DFT results

When tetragonal intermetallic Ta<sub>5</sub>Pt<sub>2</sub> (I4/mmm, no. 139) is calculated with DFT (r2SCAN), the lowest Γ-point phonon frequency excluding acoustic modes (imaginary reported as negative) is 65.79 cm-1.
We ran GFN1-xTB (tight binding) on InGa3P3As (R3m) and found that its lowest Γ-point phonon frequency excluding acoustic modes (imaginary reported as negative) is 34.34 cm-1.
When orthorhombic intermetallic Sr<sub>2</sub>Ag (Pnnm, no. 58) is calculated with hybrid DFT (HSE06), the lowest Γ-point phonon frequency excluding acoustic modes (imaginary reported as negative) is 40.06 cm-1.
We ran SevenNet-0 (machine-learned potential) on orthorhombic lutetium indium selenide (LuInSe<sub>2</sub>) (Amm2, no. 38) (remark: doubtful: it relaxed to a cell whose proportions differ from the given one's by over 8%) and found that its lowest Γ-point phonon frequency excluding acoustic modes (imaginary reported as negative) is 30.26 cm-1.